With ωB97M-V/SMD//B3LYP-D4, we obtain for the aqueous cleavage of the Si-O bond of Si(OH)2-O in the ring Si(OH)2O(SiH2O) (a cluster model of strained SiO2) by HF with H3O⁺ (3 further explicit waters, etchant at 1 mol/L, its parts already together, an alternative to the lowest path found, associative path) (remark: this method missed its lab check; a structure keeps a stray imaginary mode) a Gibbs free energy of activation ΔG‡ at 25 °C for the greatest climb from the reactants or any previously reached minimum of 39.3 kJ mol⁻¹. With LC-ωPBE-D3(BJ)/SMD//B3LYP-D4, we obtain for oxidation by aqueous peracetic acid (PAA) of the Ge–Ge bond in germanium modeled as a Ge(GeH₃)₂(OH)–GeH₃ cluster (3 further explicit waters, etchant at 1 mol/L, one-step oxidation) (remark: this method missed its lab check; B3LYP-D4 and ωB97M-V disagree, so the saddle may be misplaced; ωB97M-V's barriers for Ge and SiGe are far above those from measured etch rates) a Gibbs free energy of activation ΔG‡ at 25 °C for the greatest climb from the reactants or any previously reached minimum of 157.0 kJ mol⁻¹ and a log10(k_Eyring/s⁻¹) per bond at 25 °C with 1 mol/L etchant of -14.7. Calculations on the aqueous cleavage of the Zr-O bond of Zr(OH)3-OZr(OH)3 (a cluster model of ZrO2) by water (3 further explicit waters, in pure water, hydrolysis) with ωB97M-V/C-PCM//B3LYP-D4 (remark: this method missed its lab check; the metal has fewer neighbors than in many solids, so may react far more easily than its film; the metal may hold too few waters; ωB97M-V's barriers on metals are below measured ones; forms with a further bridge, which can be much lower, were left out) yield a Gibbs free energy of activation ΔG‡ at 25 °C for the greatest climb from the reactants or any previously reached minimum of 67.6 kJ mol⁻¹ and a log10(k_Eyring/s⁻¹) per bond at 25 °C in pure water of 1.0. Calculations on the aqueous cleavage of the Si-N bond of Si(OH)3-NHSi(CH3)3 (a cluster model of SiCN) by F⁻ (3 further explicit waters, etchant at 1 mol/L, associative path) with ωB97M-V/SMD//B3LYP-D4 (remark: this method missed its lab check; ωB97M-V's Si-N barriers are far below those from measured etch rates) yield a Gibbs free energy of activation ΔG‡ at 25 °C for the greatest climb from the reactants or any previously reached minimum of 68.5 kJ mol⁻¹, a log10(k_Eyring/s⁻¹) per bond at 25 °C with 1 mol/L etchant of 0.8 and a log10 k_Eyring (second order, per bond, k in L mol⁻¹ s⁻¹, dilute limit, 25 °C) of 0.8.